Calculated properties

Task: estimate the ωB97M-V//r2SCAN+rVV10 result for the reaction Zn* + TMEDA(g) → Zn(TMEDA)* (TMEDA = tetramethylethylenediamine) at the added Zn atom (originally bonded to 5 F) on ZnF2(110) carrying one additional ZnF2 formula unit (1.65 nm² supercell) (remark: not checked against measurements).
Answer: reaction energy of the ligand's uptake -2.54 eV

Q: What does HSE06 ΔSCF give for an N atom (bonded to 4 Ga at 1.93 to 1.97 Å; 2.3 Å from the defect's centre; 3.8 Å into the Al0.25Ga0.75N from the interface at the metal face (0001) of Al0.25Ga0.75N) at interstitial H (charge -1; 5.1 Å into the Al0.25Ga0.75N from the interface at the metal face (0001) of Al0.25Ga0.75N) in a stack of Si3N4 on the polar planes of Al0.25Ga0.75N (remark: atoms' shifts narrowly missed their lab check; one small model of the interface)?
A: The core-level N 1s binding-energy shift (relative to the same atom without the defect) is -0.59 eV.

Task: estimate the r2SCAN+rVV10 result for a rearranged form of fluorinated hexagonal La2O3(0001), with F, after replacing 2.5 O per nm² by 2 F each (1.20 nm² supercell) (remark: a rebuilt layer, which a real surface needn't reach).
Answer: mean Bader charge (added F bonded to 3 La, with at least one of those over 0.6 Å above it) -0.81 e and mean F-La bond length (added F bonded to 3 La, with at least one of those over 0.6 Å above it) 2.502 Å

Q: What does optB88-vdW//rev-vdW-DF2 give for Al(N(CH3)2)(Me-amd)* → Al(Me-amd)* + N(CH3)2* on the Al/Ru-terminated RuAl(110) surface (Me-amd: N,N'-dimethylacetamidinate) (remark: this method puts whole depositions too far uphill)?
A: The reaction energy (each species adsorbed separately) is 0.53 eV.

Task: estimate the DFT (r2SCAN) result for cleavage fracture on (111) planes in CuBe [Pm-3m, no. 221] (cleaved with a step, in-plane cell dimensions 3.78 × 6.54 Å) (remark: not checked against measurements).
Answer: relaxed work of separation (both faces together, for the lowest structure found in r2SCAN) 4.49 J/m²

Q: What does PBE0-D3(BJ)/SMD//B3LYP-D4 give for the breaking of the Y-O bond in a cluster model of Y2O3, YF2(H2O)-OY(OH)2(H2O), on reaction with HCl in the aqueous phase (with 3 extra waters treated explicitly, 1 mol L⁻¹ preassembled etchant, metal first coordinates the incoming group) (remark: this method missed its lab check; the change with temperature is unreliable; the metal has fewer neighbors than in many solids, so may react far more easily than its film; the metal may hold too few waters; ωB97M-V's barriers on metals are below measured ones; forms with a further bridge, which can be much lower, were left out)?
A: The log10 of the Eyring rate per bond in s⁻¹ (80 °C, 1 mol/L of preassociated etchant) is 7.8.

Task: estimate the rev-vdW-DF2 result for a 180°-twisted (antiparallel) HfS2 bilayer whose stacking slides from AbC AcB to AbC BaC (anion sites in capitals, lowest plane first, at a biaxial strain of +2%) (remark: not checked against measurements).
Answer: peak interlayer shear stress 245 MPa

Q: What does optB88-vdW//rev-vdW-DF2 give for SiH3CH3 adsorbed on Si-terminated MnP-type RhSi(011) (axes b < a < c) precovered with 4.4 PF3 per nm² (supercell area of 1.58 nm²) (remark: the same calculation in rev-vdW-DF2 missed its lab check on clean surfaces)?
A: The adsorption energy (negative if bound) is -0.43 eV.

Q: What does r2SCAN ΔSCF give for a calcium-site vacancy neighboring lanthanum incorporated on the calcium sublattice (VCa–LaCa) in CaF2 [Fm-3m, no. 225] (charge -1, atom: F with 1 La at 2.30 Å and 2 Ca at 2.30 Å, 2.3 Å from the defect) (remark: such values missed their lab check, which had only other elements)?
A: The core-level F 1s binding-energy shift (relative to the perfect crystal) is -0.47 eV, the initial-state part of the F 1s shift (relative to the perfect crystal) is -0.31 eV and the final-state (screening) part of the F 1s shift (relative to the perfect crystal) is -0.16 eV.

Task: estimate the rev-vdW-DF2//r2SCAN+rVV10 result for the reaction HF(g) → HF(surface, split or whole) on Si(111):H with one H on every top-layer Si atom, after uptake of 5.2 HF per nm² (1.15 nm² supercell) (remark: r2SCAN+rVV10 missed its lab check on metals; a rebuilt layer, which a real surface needn't reach).
Answer: mean reaction energy (from 3.5 per nm² up to this coverage) -1.00 eV

Q: What does transition-state theory with Eckart tunneling on r2SCAN-D4//ωB97X-D3(BJ) give for the gas-phase oxidative addition TaHCp2 + Si2H6 → TaH(SiH3)2Cp2 (remark: the same calculation in ωB97M-V missed its lab check on rates; spin-contaminated; needs a change of spin, so may be far slower; may be far slower at low pressure; strong spin-orbit coupling is left out)?
A: The log10 of the rate constant in cm³ molecule⁻¹ s⁻¹ (100 °C, singlet path, high-pressure limit) is -19.7, the log10 of the rate constant in cm³ molecule⁻¹ s⁻¹ (200 °C, singlet path, high-pressure limit) is -18.7, the log10 of the rate constant in cm³ molecule⁻¹ s⁻¹ (300 °C, singlet path, high-pressure limit) is -18.0 and the log10 of the rate constant in cm³ molecule⁻¹ s⁻¹ (400 °C, singlet path, high-pressure limit) is -17.5.

Q: What does DFT (PBEsol) give for one Ti adatom on hydroxyl-covered α-Al2O3(0001) with a bridging OH coverage of 15.3 per nm² (allowing chemical reaction with the surface) (remark: the same calculation in r2SCAN+rVV10 missed its lab check; includes the adatoms' reaction with the surface's H; it reacts with the surface, and a lower structure may well be missing)?
A: The binding energy against the free atom (positive if bound) is 6.67 eV.

Task: estimate the r2SCAN+rVV10//rev-vdW-DF2 result for the decomposition Al(C2H5)2I* → Al(C2H5)I* + C2H5* on CuAl(001) in its η2 phase (Al/Cu-terminated, axes b < c < a) (remark: the same calculation in rev-vdW-DF2 missed its lab check).
Answer: activation barrier from the adsorbed reactant 0.21 eV and energy of the transition state relative to the gas-phase reactant -1.85 eV

Q: What does rev-vdW-DF2 give for the reaction Rh(C2H4)2(acac)* → Rh(CH3C(O)CHC(CH2)O)(C2H4)2* + H* on Rh(211) precovered with 5.6 Al per nm² (1.78 nm² cell, acac: acetylacetonate) (remark: this method missed its lab check on clean surfaces' barriers)?
A: The energy of the transition state relative to the gas-phase reactant is -2.34 eV.

Task: estimate the result of a mean-field microkinetic model on RPBE//rev-vdW-DF2 (worse than guessing on published processes) for a thermal ALD CoSi film on a CoSi(100) substrate with mixed Co/Si termination, dosed with Co(C5H5)2, then SiH4, then H2 (doses: 10 Pa for 2 s then 100 Pa for 10 s then 100 Pa for 10 s, with 5 s purges) (remark: this model missed its lab check; growth from the precursor alone may be false; the model has no sink for the precursor's carbon, so any that stays limits growth; no growth of CoSi; that may be false, as this functional puts deposition too far uphill).
Answer: net Co growth per cycle (400 °C) 0.066 atoms/nm² and net Si growth per cycle (400 °C) 0.13 atoms/nm²

Task: estimate the DD-PBE0 on HSE06 geometries result for Ga on Al's site next to a vacancy of N in wurtzite AlN [P63mc] (charge +2, spin 1/2, about Cs symmetry, nucleus: Al with 4 N at 1.88 to 1.89 Å, 3.13 Å from the atom with the most spin) (remark: the isotropic part lacks core polarization).
Answer: isotropic ²⁷Al hyperfine coupling a 10.9 MHz and axial ²⁷Al hyperfine coupling b (A∥ = a + 2b) 0.41 MHz

Q: What does HSE06 (partly with r2SCAN force constants) + T-matrix and Boltzmann transport give for titanium in an interstitial position (Ti_i) in zinc-blende GaAs [F-43m, no. 216] (defect charge +1, spin moment 3 μB, phonon-electron scattering not included) (remark: the same calculation in r2SCAN missed its lab check on dopants that give free carriers; the defect's scattering is probably a little low; leaves out scattering by the defect's spin or reorientation)?
A: The lattice thermal conductivity at 300 K (1e17 defects/cm³) is 46.2 W/(m K), the lattice thermal conductivity at 300 K (1e18 defects/cm³) is 45.9 W/(m K), the lattice thermal conductivity at 300 K (1e19 defects/cm³) is 43.3 W/(m K), the lattice thermal conductivity at 300 K (1e20 defects/cm³) is 30.9 W/(m K) and the lattice thermal conductivity at 300 K (1e21 defects/cm³) is 14.3 W/(m K).

Q: What does optB88-vdW//rev-vdW-DF2 give for the reaction AlH3(N(CH3)3)* → AlH3* + N(CH3)3* on Al/Sc-terminated Al3Sc(111) precovered with 2.5 (MeCp) per nm² (supercell area of 2.03 nm²) (remark: the same calculation in rev-vdW-DF2 missed its lab check on clean surfaces' barriers; the surface itself rearranges; the layer rearranges into a higher form than its reference, and a lower one may exist; may include a further rebuilding of the surface)?
A: The energy of the transition state relative to the gas-phase reactant is -0.43 eV.

Task: estimate the RPBE//rev-vdW-DF2 result for SiHCl3 adsorbed on Si-terminated PtSi(011) (axes b < a < c) precovered with 3.8 CH2CHCH2 per nm² (supercell area of 1.58 nm²) (remark: the same calculation in rev-vdW-DF2 missed its lab check on clean surfaces).
Answer: adsorption energy (negative if bound) 0.30 eV and change in adsorption energy from the clean surface (positive if weaker) 0.08 eV

Q: What does DFT (r2SCAN) give for an In atom (bonded to 5 O; to 6 O without the defect; 2.57 Å from the defect) at interstitial H (charge +1; as a hydroxyl; nearest metals Zn at 2.5 Å, In at 2.6 Å, In at 2.7 Å, In at 3.1 Å and Zn at 3.1 Å) in amorphous In-Zn oxide (In:Zn = 2:1) (remark: such values missed their lab check, which had only other elements; a learned potential made the glass; includes a lasting rearrangement of the glass)?
A: The quadrupole coupling C_Q of ¹¹⁵In is -189 MHz and the field-gradient asymmetry η is 0.16.

Q: What does optB88-vdW on rev-vdW-DF2 geometries give for an ordered monolayer of the phosphonic acid C6H2F5O3P (R-PO(OH)2 → RPO3H* + ½ H2, R = pentafluorophenyl) on bare W(110) (remark: not checked against measurements; a small difference, which magnifies errors)?
A: The reaction energy per added molecule (on going from 2.83 to 3.54 per nm², negative if favourable) is -4.0 eV and the reaction energy per added molecule (on going from 3.54 to 4.04 per nm², negative if favourable) is -4.5 eV.

Task: estimate the DFT (r2SCAN) result for an O vacancy in amorphous In2O3 (remark: a learned potential made the glass; not checked against measurements; the RPA puts such levels lower in energy; some of its traps are shallow in r2SCAN, and may ionise in a larger cell).
Answer: standard deviation over samples of the transition level (+2/0, between each charge's most stable site) 0.12 eV

Task: estimate the PBEsol on r2SCAN geometries result for an Y atom inserted into amorphous Ti42Si8N50 (initially placed in the largest voids and relaxed, averaged over sites) (remark: not checked against measurements; a learned potential made the glass; the glass settled further at some sites).
Answer: solution energy (against bulk Y) -1.97 eV

Q: What does transition-state theory on r2SCAN+rVV10 give for the etch step (*Ge)2(*GeH)Ge• + HCl(g) → (*Ge)2(*GeH)GeCl + H(g) (the dangling bond taking Cl from HCl) on Ge(100)-(2×1), with one H on each dimer atom (1.28 nm² cell) (remark: this method missed its lab check on barriers; semilocal DFT tends to lower or remove radicals' barriers)?
A: The log10 of the rate of crossing the barrier in s⁻¹ (from the gas at 1 Torr, per free site, 25 °C) is -7.7, the log10 of the rate of crossing the barrier in s⁻¹ (from the gas at 1 Torr, per free site, 250 °C) is -2.5, the log10 of the rate of crossing the barrier in s⁻¹ (from the gas at 1 Torr, per free site, 600 °C) is 0.4, the log10 of the rate constant of crossing the barrier in s⁻¹ (from the adsorbed state, 25 °C) is -2.3 and the log10 of the rate constant of crossing the barrier in s⁻¹ (from the adsorbed state, 250 °C) is 4.3.

Task: estimate the hybrid DFT (HSE06) result for Ga on Si's site next to interstitial H in 4H-SiC [P63mc] (4H polytype, charge -1, spin 1/2, on the quasi-cubic site of Si, about Cs symmetry, nucleus: Ga with 4 C at 1.99 to 2.01 Å, part of the defect, 2.42 Å from the atom with the most spin) (remark: this charge is never the stable one; the isotropic part lacks core polarization).
Answer: isotropic ⁶⁹Ga hyperfine coupling a 74.2 MHz and axial ⁶⁹Ga hyperfine coupling b (A∥ = a + 2b) 3.78 MHz

Task: estimate the r2SCAN+rVV10 result for Zn_3 on θ-TaN(0001) terminated by 1 ML NH at the next N sites (lowest-energy structure found, unreacted with the surface) (remark: this method missed its lab check; the program warned about an electronic state; the slab's magnetism may be an artefact; a cluster changed between flat and heaped in this method; an idealized termination).
Answer: binding energy per atom against isolated adatoms (positive if bound) 0.21 eV, energy to detach one atom as an isolated adatom 0.48 eV, energy per atom relative to the bulk metal 1.28 eV and binding energy per atom against free atoms (positive if bound) 0.41 eV

Task: estimate the LAK ΔSCF on r2SCAN geometries result for an O atom (neighbours In at 2.14 Å (which has 5 O), In at 2.14 Å (6 O), In at 2.16 Å (6 O); 2.52 Å from the defect) at interstitial H (charge -1; as H on metal; nearest metals Zn at 1.6 Å, In at 2.2 Å, Zn at 2.4 Å, In at 3.1 Å and Zn at 3.1 Å) in non-crystalline In-Zn oxide of metal composition In:Zn = 1:2 (remark: not checked against measurements; a learned potential made the glass; usually not the lowest form at this charge; without the cell's charged background, about 0.2 eV higher per unit of positive charge).
Answer: core-level O 1s binding-energy shift (relative to its element's mean in the defect-free film) -0.68 eV

Task: estimate the RPBE on r2SCAN geometries result for Pt impurity in RuSi [Pm-3m, no. 221] (chemical potentials bounded by the elemental phases or spontaneous vacancy formation, competing compounds not considered) (remark: the same calculation in r2SCAN missed its lab check; may not be converged with the cell's size; this route is in doubt).
Answer: equilibrium activation energy of diffusion by Ru vacancies, from its most stable site (Ru-rich) 4.42 eV and equilibrium activation energy of diffusion by Ru vacancies, from its most stable site (Si-rich) 3.95 eV

Task: estimate the all-electron r2SCAN ΔSCF on r2SCAN+rVV10 geometries result for an F atom (bonded to C; one of 6 alike) of gaseous hexafluoroethane (C2F6) (free molecule).
Answer: core-level F 1s binding-energy shift (relative to F bonded to H in gaseous HF) 0.80 eV

Q: What does r2SCAN+rVV10 give for a C atom (in C6H13O3V; bonded to 3 H and C; C-C 1.52 Å; one of 2 alike) of the adsorbed product of the step O-VO(OiPr)2* + H → O-VO(OiPr)(OCMe2)* + H2 (earlier: VO(OiPr)3 binds at O-H and loses OiPr as iPrOH) on silanol-terminated SiO2 (α-cristobalite, (101) face) with 4.9 single ≡Si–OH sites per nm² (adsorbate coverage of 0.61 per nm²) (remark: the product may have lower forms)?
A: The bond length C-H is 1.09 Å and the height above the adsorbate-free surface's top heavy atom is 1.3 Å.

Q: What does DFT (r2SCAN) give for Sr on Hf's site in a stack of monoclinic HfO2(010) between Mo(110) electrodes with 5.6 more O per nm² (2.9 Å from the electrode's outer plane at interface 1, at a site bonded to 7 O, 9.4×10¹³ per cm²) (remark: one site in one model; not checked against measurements)?
A: The formation energy at the electrode's Fermi level (against fcc Sr and hcp Hf) is 1.74 eV.

Q: What does PBEsol (partly with r2SCAN force constants) + T-matrix and Boltzmann transport give for interstitial Cl in wurtzite GaN [P63mc] (charge +1, no free-carrier scattering, 1e20 defects/cm³) (remark: the same calculation in r2SCAN missed its lab check on dopants that give free carriers; the defect's scattering is probably a little low)?
A: The mean phonon-defect scattering rate from the force-constant change alone (1 THz) is 1.1 ns⁻¹, the mean phonon-defect scattering rate from the force-constant change alone (1.5 THz) is 10 ns⁻¹, the mean phonon-defect scattering rate from the force-constant change alone (2 THz) is 88 ns⁻¹, the mean phonon-defect scattering rate from the force-constant change alone (3 THz) is 49 ns⁻¹, the mean phonon-defect scattering rate from the force-constant change alone (4 THz) is 84 ns⁻¹ and the mean phonon-defect scattering rate from the force-constant change alone (6 THz) is 80 ns⁻¹.